DFT results

Calculations on an InGa3N4(010) [wurtzite (11-20)]/CsF(110) stack with r2SCAN+rVV10 yield an ideal work of separation (W_sep) of 0.882 J/m^2, a shortest nearest-neighbor distance across the interface of 1.91 Å and an interfacial dipole of 3.37 eV.

With r2SCAN+rVV10, we obtain for a NbIr3(100)/YGe3(010) stack an ideal work of separation (W_sep) of 5.00 J/m^2, a shortest nearest-neighbor distance across the interface of 2.63 Å and a work function of the film minus that of the substrate of 0.438 eV.

With r2SCAN+rVV10, we obtain for a HoHg(100)/ScSe(100) stack an ideal work of separation (W_sep) of 1.49 J/m^2, a shortest nearest-neighbor distance across the interface of 2.80 Å and a work function of the film minus that of the substrate of 0.366 eV.

Calculations on a Ba3As14(010)/CuGaSe2(110) stack with r2SCAN+rVV10 yield an ideal work of separation (W_sep) of 0.548 J/m^2, a shortest nearest-neighbor distance across the interface of 2.36 Å and an interfacial dipole of -0.515 eV.

With r2SCAN+rVV10, we obtain for a RbAu(110)/RuGe(110) stack an ideal work of separation (W_sep) of 1.21 J/m^2, a shortest nearest-neighbor distance across the interface of 2.47 Å and an interfacial dipole of -2.88 eV.

With r2SCAN+rVV10, we obtain for a WSi2(001)/MnO(100) stack (remark: this method failed a lab check: work of separation) an ideal work of separation (W_sep) of 2.26 J/m^2.

Calculations on an AlGaAs2(112) [zincblende (110)]/Ba2MgWO6(110) stack with r2SCAN+rVV10 yield an ideal work of separation (W_sep) of 0.971 J/m^2, a shortest nearest-neighbor distance across the interface of 1.80 Å and an interfacial dipole of 1.63 eV.

With r2SCAN+rVV10, we obtain for a Be(10-11)/ZnCN2(110) stack (remark: this method failed a lab check: work of separation) an ideal work of separation (W_sep) of 0.876 J/m^2.

Calculations on Cmcm HfSi2(010) on P-6m2 WC(10-10), fit 2 with r2SCAN+rVV10 yield an ideal work of separation (W_sep) of 4.03 J/m^2, a shortest nearest-neighbor distance across the interface of 1.86 Å and a work function of the film minus that of the substrate of -1.31 eV.

Calculations on a FeP2(010)/Ba4Sb2O(101) stack with r2SCAN+rVV10 yield an ideal work of separation (W_sep) of 0.971 J/m^2, a shortest nearest-neighbor distance across the interface of 2.57 Å and an interfacial dipole of 3.24 eV.

With r2SCAN+rVV10, we obtain for Fm-3m Au(100) on P4/nmm AcOBr(001) (remark: this method failed a lab check: work of separation) an ideal work of separation (W_sep) of 0.451 J/m^2.

Calculations on a cubic CdSe(111)A/CaZn2As2(0001) stack with r2SCAN+rVV10 yield an ideal work of separation (W_sep) of 0.837 J/m^2 and a shortest nearest-neighbor distance across the interface of 2.69 Å.